Q: What does HSE give for barium on the hafnium site paired with tin on the hafnium site in monoclinic HfO$_2$ (P2$_1$/c) (charge -1, spin 1/2, about C1 symmetry, nucleus: Hf with 8 O at 2.05 to 2.85 Å, 2.14 Å from the atom with the most spin) (remark: the isotropic part lacks core polarization)?
A: The principal component of A(¹⁷⁷Hf) with the smallest absolute value is -9.73 MHz, the intermediate-magnitude principal value of the ¹⁷⁷Hf hyperfine tensor is -10.3 MHz and the principal component of A(¹⁷⁷Hf) with the largest absolute value is -11.6 MHz.

Q: What does ωB97M-V/SMD//B3LYP-D4 give for intermediate IM2 in the attack of HF on Hf(OH)$_3$-OHf(OH)$_3$ (a molecular model of HfO$_2$) leading to Hf–O cleavage in water (4 further explicit waters, etchant at 1 mol/L, a path on which the metal first binds the new group; at this point: with the bond whole and a new group other than water on the metal)?
A: The WBI of the Hf–O bond to the leaving group is 0.21, the net atomic charge of the hafnium centre from intrinsic atomic orbitals is 1.77 e, the leaving-oxygen IAO charge is -0.68 e and the WBI of the newly formed Hf–F bond is 0.62.

Task: estimate the HSE06 on r2SCAN geometries result for an O atom (bonded to 3 In; 2.93 Å from the defect) at an O vacancy (charge 0; the missing O was bonded to 3 In; nearest metals In at 1.6 Å, In at 2.0 Å, In at 2.4 Å, Zn at 3.1 Å and In at 3.5 Å) in amorphous indium zinc oxide with an atomic In:Zn ratio of 2:1 (remark: such values missed their lab check; a learned potential made the glass).
Answer: nuclear quadrupole coupling constant C_Q of ¹⁷O -3.10 MHz

Task: estimate the LAK on r2SCAN geometries result for a Ga atom (bonded to 4 O; 3.91 Å from the defect) at an O vacancy holding one H (charge -1; as H on metal; the missing O was bonded to 1 In and 2 Ga; nearest metals Ga at 1.6 Å, Ga at 1.6 Å, In at 2.3 Å, In at 3.4 Å and Ga at 3.6 Å) in amorphous In-Ga oxide (In:Ga = 1:1) (remark: such values missed their lab check; a learned potential made the glass; metals trap two of the electrons, and in HSE06 such forms are almost never as stable as charge +1).
Answer: ⁷¹Ga quadrupolar coupling constant C_Q 9.4 MHz

Q: What does GGA-PBEsol give for Sn-doped tetragonal ZrO$_2$ (P42/nmc) with 6.25% of the cation sites substituted (clamped to the polar phase's (111) plane at -2% biaxial strain, in its own lowest orientation, one quasi-random Zr30Sn2O64 cell) (remark: the same calculation in r2SCAN+rVV10 missed its lab check; the tetragonal cell has distorted in this method)?
A: The film energy relative to the polar orthorhombic phase (Pca2_1) film is -2.5 meV per formula unit.

Q: What does r²SCAN give for an H atom (of a hydroxyl; nearest O at 0.973 and 2.07 Å; its O has Ga at 1.88 Å (which has 4 O), Ga at 1.93 Å (5 O)) at interstitial H (charge +1; as a hydroxyl; nearest metals Ga at 2.5 Å, Ga at 2.6 Å, Ga at 2.7 Å, Zn at 2.9 Å and Ga at 2.9 Å) in amorphous gallium zinc oxide with an atomic Ga:Zn ratio of 2:1 (remark: such values missed their lab check, which had only other elements; a learned potential made the glass; includes a lasting rearrangement of the glass)?
A: The quadrupolar coupling C_Q(²H) is 0.269 MHz and the quadrupolar asymmetry is 0.08.

Q: What does GGA-PBEsol give for the band of the Mo-Cl stretch of Cl bonded to Mo (one mode per cell) at the reacting site after the step O-MoCl3(OH)* + H2O → O-MoCl2(OH)2* + HCl (earlier: MoCl5 binds at O-H and loses Cl as HCl, then H2O replaces the grafted group's Cl with OH, releasing HCl) on (101) surface of α-cristobalite SiO$_2$ with 4.9 Q³ silanols/nm² (1.6 nm² cell) (remark: such values missed their lab check in r2SCAN+rVV10; the product may have lower forms)?
A: The vibrational frequency in the harmonic approximation is 407 cm⁻¹.

Task: estimate the PBEsol on HSE06 geometries result for selenium on the oxygen site in monoclinic Ga$_2$O$_3$ (charge +1, spin 1/2, on the O site with 3 Ga at a mean 1.91 Å, about C1 symmetry, nucleus: Ga with 5 O at 1.91 to 2.07 Å and 1 Se at 2.51 Å, 2.51 Å from the atom with the most spin) (remark: this charge is never the stable one; the isotropic part lacks core polarization).
Answer: gallium-69 contact hyperfine constant 52.6 MHz and ⁶⁹Ga anisotropic hyperfine parameter b (A∥ = a + 2b) 10.2 MHz

Task: estimate the RPBE on r2SCAN geometries result for Be on Al's site in NbAl3 (I4/mmm) (the lowest of the inequivalent sites, rich limits set by the pure elements or spontaneous vacancies, ignoring other compounds) (remark: not checked against measurements).
Answer: solution energy of Be under Nb-rich conditions, relative to bulk Be 0.11 eV and solution energy of Be under Al-rich conditions, relative to bulk Be 0.66 eV

Q: What does ωB97X-D3(BJ) give for the initial complex formed between Nb(CH$_3$O)$_5$ and HCl in the gas phase before protolytic cleavage to Nb(CH$_3$O)$_4$Cl and CH$_3$OH (singlet)?
A: The r_H–O (bond formed during the reaction) is 1.70 Å and the H-O Mayer bond order (bond formed by the reaction) is 0.07.

Task: estimate the HSE06 ΔSCF on r2SCAN+rVV10 geometries result for a C atom (bonded to 3 H and Si; one of 6 alike) of intact adsorbed SiMe3(NHSiMe3) on adsorbate-free hexagonal La$_2$O$_3$(0001) (coverage 0.83 per nm²) (remark: not checked against measurements; a little less sure, as it converged slowly).
Answer: core-level C 1s binding-energy shift (relative to C bonded to 3 H and Si in gaseous SiMe3(NHSiMe3)) -0.40 eV

Task: estimate the HSE06-D3(BJ)//r2SCAN+rVV10 result for the reaction Ga(C2H5)3(g) → Ga(C2H5)2* + C2H5* (dissociative adsorption; Ga(C2H5)2 goes to the P atom and C2H5 to the Ga atom) at two bonded surface atoms (bare Ga and bare P) on GaP(110) (clean surface) (1.25 nm² cell) (remark: not checked against measurements).
Answer: energy of adsorption of the unreacted species (exothermic taken as negative) -1.68 eV and reaction energy ΔE$_r$ with respect to the isolated reactants -1.99 eV

Q: What does RPBE on r2SCAN+rVV10 geometries give for Hf/1H-MoTe$_2$ free-standing monolayer with one Te2 double vacancy, both Te atoms of a column removed (one Hf atom) (remark: not checked against measurements; the saddle is unconfirmed; leaving the opening costs more; at its deepest site the atom has taken the place of one Mo, which it pushed off)?
A: The barrier to cross the sheet from its most stable binding site is 0.78 eV.

Q: What does r2SCAN-D4/SMD//B3LYP-D4 give for the aqueous cleavage of the Si-O bond of Si(OH)3-OSi(OH)3 (a cluster model of SiO2) by HF (4 further explicit waters, etchant at 1 mol/L, associative path) (remark: this method missed its lab check)?
A: The ΔG$_{PC}$ relative to isolated reactants (T = 25 °C) is -5.4 kJ/mol.

Q: What does HSE give for a germanium dangling bond back-bonded to three oxygen atoms near the interface of GeO$_2$ with Ge(110) (2.0 Å into the amorphous GeO2 from interface 2) (remark: one site in one model)?
A: The net spin moment of the cell at charge 0 is 1 μ_B, the length of the shortest bond formed by the Ge atom, with O, charge state 0 is 1.751 Å, the atomic charge of Ge in the intrinsic atomic orbital basis, charge state 0 is 1.22 e and the peak single-atom spin from Hirshfeld population analysis, on Ge, in the 0 charge state is 0.53 μ_B.

Q: What does binary-encounter-Bethe (BEB) theory on G0W0 levels//ωB97X-D3(BJ) give for gaseous Co(EtCp)2 (name: bis(ethylcyclopentadienyl)cobalt) (remark: not checked against measurements)?
A: The peak electron-impact total ionization cross section (TICS) is 40.6 Å² and the position of the maximum in the electron ionisation cross-section is 76 eV.